Computed values

formula	symmetry	method	remark	result
tetragonal As₄BeFe₂Na₄	I4̄2m	r2SCAN+rVV10	-	largest atomic moment 3.17 μB; magnetisation 0.00 T; lead of parallel spins over the best other order -420 meV per magnetic atom
Pr2CuGaO6	P21/c	HSE06 hybrid DFT	4f moments left out	largest atomic moment 1.09 μB; magnetisation 0.00 T; lead of parallel spins over the best other order -18 meV per magnetic atom
trigonal Au₂Gd₂InLa	P3̄m1	r2SCAN meta-GGA	-	largest atomic moment 7.15 μB; magnetisation 0.00 T; size of the spin polarisation at Fermi level 0.0 %; lead of parallel spins over the best other order -21 meV per magnetic atom
tetragonal P₂Rh₂Th	P4/nmm	r2SCAN meta-GGA	the magnetic order is undecided	largest atomic moment 0.42 μB; magnetisation 0.06 T; size of the spin polarisation at Fermi level 26 %; lead of parallel spins over the best other order 1 meV per magnetic atom